When FeV(PO4)2 (P1, no. 1) is calculated with r2SCAN+U, the total magnetic moment per atom is 0.08 μB per atom.
We ran r2SCAN+rVV10 on Cs4Cr2S5 (P-1, no. 2) and found that its total magnetic moment per atom is 0.00 μB per atom.
When Ba4PuRu3O12 (R-3m, no. 166) is calculated with r2SCAN+U, the total magnetic moment per atom is 0.00 μB per atom.
We ran r2SCAN on Sr6Ag3Fe5O10Se4 (C222, no. 21) and found that its total magnetic moment per atom is 0.11 μB per atom.
We ran r2SCAN on La5Ga2P (Pnma, no. 62) and found that its total magnetic moment per atom is 0.00 μB per atom.
We ran r2SCAN+rVV10 on Tl3Pu2SnTe6 (C2/m, no. 12) and found that its total magnetic moment per atom is 0.00 μB per atom.
We ran r2SCAN on Fr2KEuF6 (Fm-3m, no. 225) and found that its total magnetic moment per atom is 0.60 μB per atom.
We ran r2SCAN+rVV10 on La5AgBi3 (P6_3/mcm, no. 193) and found that its total magnetic moment per atom is 0.18 μB per atom.
We ran r2SCAN+U on Cr2NbV3(PO4)6 (P1, no. 1) and found that its total magnetic moment per atom is 0.06 μB per atom.
We ran r2SCAN on Ta12O29(AsO4) (C2, no. 5) and found that its total magnetic moment per atom is 0.02 μB per atom.
We ran r2SCAN+rVV10 on Rb5CoO2Se (P4/mmm, no. 123) and found that its total magnetic moment per atom is 0.00 μB per atom.
We ran r2SCAN+U on KMo2(P2O7)2 (P-1, no. 2) and found that its total magnetic moment per atom is 0.00 μB per atom.
When FeCo10B3 (Fm-3m) is calculated with r2SCAN, the total magnetic moment per atom is 1.24 μB per atom.
When AgNiF3 (R-3c, no. 167) is calculated with r2SCAN+U, the total magnetic moment per atom is 0.00 μB per atom.
We ran r2SCAN on CoCu2Al3 (P4/mmm, no. 123) and found that its total magnetic moment per atom is 0.12 μB per atom.
When CoPd3Cu2 (P4/mmm) is calculated with r2SCAN, the total magnetic moment per atom is 0.00 μB per atom.